amorphous SiO2 with 4.1 OH per nm², reaction ethanedithiol → C2H5S2* + H* (by S-H scission, opening one of the surface's Si-O bonds; ethanedithiol = 1,2-ethanedithiol), 1.45 nm² cell by HSE06-D3(BJ)//r2SCAN+rVV10 (remark: r2SCAN+rVV10 missed its lab check on barriers; one patch of a glass that a learned potential made; the slab has a lower form) → Ea from the adsorbed state 1.47 eV, ETS relative to the separated reactants 0.45 eV
(2×1)-reconstructed Si(100) with one Cl on every dimer atom after Cl→F exchange of 1.7 per nm², removal of one surface atom as SiF(g), lateral cell area of 1.18 nm² by RPBE//r2SCAN+rVV10 (remark: not checked against measurements; an upper bound) → energy cost of removal at the easiest site found, with any ligands abstracted from the surface 5.15 eV
P42/nmc-phase Hf0.5Zr0.5O2 with 3.12% Si cation substitution and uncompensated vacancies on 1.56% of the O sites, zero stress, one Zr16Hf15SiO63 special quasirandom structure (SQS) by r2SCAN+rVV10 (remark: this method missed its lab check; functionals disagree widely) → ⟨ε^S⟩, static relative permittivity 49.9, smallest principal component of the clamped static dielectric tensor 20.2, second-largest principal static permittivity at constant strain 58.8, maximum principal value of the clamped static dielectric tensor (constant strain) 70.6
C in #227, under [111] uniaxial compressive stress by DFT-r2SCAN → lateral strain in the [1-10] direction at 12% axial compression 1.0 %, lateral strain in the [1-10] direction at 14% axial compression 1.3 %, lateral strain in the [1-10] direction at 16% axial compression 1.6 %, lateral strain in the [1-10] direction at 18% axial compression 2.0 %, lateral strain in the [1-10] direction at 20% axial compression 2.5 %, lateral strain in the [1-10] direction at 22% axial compression 3.2 %